trigonal Zr10AlGaSb6 (P-31m) | PBEsol | ΔHf: -0.82 eV per atom
rhombohedral SnGeSe2 (R3m) | PET-OMAD-S (machine-learned potential) | ΔHf: -0.34 eV per atom